a freestanding HfO2 membrane with (101) faces and 6 cation layers, derived from the tetragonal P42/nmc polymorph (indices referred to a 3.6 × 3.6 × 5.2 Å cell, clean surfaces, 2 Sm substituting for Hf and 1 O vacancy per 45 Å² surface cell, dopants in the top cation layer) was studied in one-shot HSE06 on r²SCAN+rVV10 orbitals and geometries (remark: the same calculation in r2SCAN+rVV10 missed its lab check; the doped film is only metastable; the doped film is only metastable with the dopants in the middle), where its segregation energy from the film's middle (negative if favorable) equals -0.851 eV per Sm.